Simulation summary

| crystal | symmetry | system | functional | result |
|---|---|---|---|---|
| Ru₂SrNaO₆ | Pmc2₁ | V_Sr⁰, 40-atom cell, chemical potentials of the pure elements | PET-OMat-S (machine-learned potential) | defect formation energy 6.27 eV |
| BiAlCd₂O₆ | R3 | V_Cd⁰ (site 1 of 2), 40-site supercell | r2SCAN+D3(BJ)-ATM | cell spin magnetic moment 2 μB; max. atomic spin moment ms 0.182 μB |